Computed values

Calculations on orthorhombic C10H10Cl6N2Pt (No. 72) with r2SCAN+rVV10 yield a nearest neighbours (N–H) of 1.02 Å, a nearest neighbours (H–C) of 1.08 Å, a nearest neighbours (C–C) of 1.38 Å and a nearest neighbours (Pt–Cl) of 2.33 Å. With DFT (r2SCAN), we obtain for orthorhombic Mn3NiPd4 (No. 69) a nearest neighbours (Mn–Pd) of 2.66 Å and a nearest neighbours (Ni–Pd) of 2.68 Å.